Simulation summary

Crystal & Space group & Case & experiment & Theory & Remark & Result \\
\hline
Sn3Si5 & Cmm2 & +1% uniaxial strain along [100] & - & HSE06 & - & calculated band-gap energy 0.39 eV \\
N1 Zr1 & P6$_{3}$/mmc & - & N1 Zr1 (rock-salt, Fm-3m): formation enthalpy -88 kcal/mol (298 K) & PET-MAD-S 1.6 (machine-learned potential) & - & formation energy per atom -1.98 eV/atom \\
As2 Ga4 In1 P3 & R3m & - & - & PBE & doubtful: it includes the strain energy of another functional's geometry & formation energy per atom -0.32 eV/atom \\
Ge4 S1 Se3 & Pm & - & - & PBE & - & average electron effective mass 0.24 mₑ \\